DFT results

| crystal | symmetry | case | method | result | expt. |
|---|---|---|---|---|---|
| MgZn | Cmcm | - | PBEsol | density of states within about 0.2 eV of the Fermi level 0.315 states/eV per atom; mean Fermi velocity 9.890 10⁵ m/s; Drude plasma energy (mean over directions) 7.692 eV; resistivity times mean free path, ρλ (mean over directions) 9.969 10⁻¹⁶ Ω m² | - |
| Nb6Cr | C2/m | +1% uniaxial strain along [100] | HSE12s | theoretical band gap 0.00 eV | - |
| trigonal MgCd$_{2}$HgTe$_{4}$ | P3m1 | - | HISS+SOC | volume 34.4 Å³/atom | - |
| hexagonal Ti$_{4}$GePN$_{2}$ | P$\bar{6}$m2 | - | HSE06 | volume 12.3 Å³/atom | - |
| Mg6ZnGa | Pm-3 | - | N12-SX | density of states within about 0.2 eV of the Fermi level 0.266 states/eV per atom | - |
| monoclinic BaSnS$_{2}$ | Pm | - | HSE06 | theoretical smallest direct gap 1.292 eV | BaSnS2 (monoclinic, P21/c): band gap = 2.4 eV |
| cubic Ba$_{2}$TiSnO$_{6}$ | Fm$\bar{3}$m | at 3 GPa | HSE06 | volume 13.1 Å³/atom | - |
| InAl4P3As2 | R3m | - | r2SCAN+D3(BJ) | hole mass (harmonic mean over directions) 0.354 m_e | - |
| tetragonal BaMg$_{2}$Cu$_{2}$ | I4/mmm | - | r2SCAN | resistivity from phonons at 300 K (in the basal plane) 16.75 μΩ cm; resistivity from phonons at 300 K (along c) 17.73 μΩ cm; electron-phonon coupling constant λ 0.365; electrons' mean free path at 300 K 9.010 nm | - |
| monoclinic Cu$_{2}$In$_{2}$Te$_{3}$S | C2 | - | PBEsol | volume 27.1 Å³/atom | - |
| tetragonal Y$_{2}$ZnGa$_{3}$Al$_{4}$ | P$\bar{4}$m2 | - | HSE06 | volume 19.1 Å³/atom | - |
| orthorhombic Sn$_{3}$Ge$_{5}$ | Pmm2 | - | r2SCAN | lowest optical phonon at the zone centre (negative if imaginary) 47.63 cm⁻¹ | - |
| monoclinic YCuSnSe$_{2}$S | Cc | -1.2% biaxial strain in the (100) plane | PBEsol | volume 21.9 Å³/atom | - |
| triclinic CuC$_{2}$NH$_{2}$I | P$\bar{1}$ | - | rVV10 | energy of formation -0.15 eV/atom | - |
| Ta2WTi3 | Amm2 | - | HSE06 | theoretical band gap 0.00 eV | - |
| CaCu4As2 | R-3m | +4.5% shear strain between [0001] and [1-100] | r2SCAN | lowest optical phonon at the zone centre (negative if imaginary) 62.67 cm⁻¹ | - |